Computed values

Task: estimate the PBEsol result for tetragonal NbTaK2O6 in P4/mmm.
Answer: length of lattice vector a 3.988 angstrom and c 7.976 angstrom

Q: What does PBE give for Ag incorporated on the Pb sublattice in rock-salt PbSe (6.25% Ag doping)?
A: The length of lattice vector a is 6.173 angstrom, the average distance from the dopant site to its 6 nearest neighbors is 3.000 angstrom and the relative variation of the volume per atom is -2.142 %.